Computed values

- Sn3Ge5 in P-43m: PET-OMat-S (machine-learned potential) E_f 0.04 eV/atom
- LiAlI4 in I-4: DFT (LDA) (remark: doubtful) harmonic average of the effective mass of holes over crystal directions 1.193 mₑ